Computed values

Crystal; Symmetry; System; Method; Remark; Substitution energy [eV]
Ni₄Ti₃; No. 148; Lu atom occupying a Ti lattice site, 1 in every 12 substituted; PET-OMat-S (machine-learned potential); -; 0.15
IrZr₁₀Sb₅; No. 5; Ta atom occupying a Zr lattice site (site 4 of 6), 1 in every 20 substituted; DFT (r2SCAN); -; 1.36
V₅Ba₂O₉; No. 123; S atom occupying an O lattice site (site 4 of 4), 1 in every 18 substituted; hybrid DFT (HSE06); doubtful: this method may have relaxed the cell to another structure than the given one; 4.52
W₃Ta₂Ti; No. 123; Mo atom occupying a Ta lattice site, 1 in every 8 substituted; hybrid DFT (HSE06); -; -0.13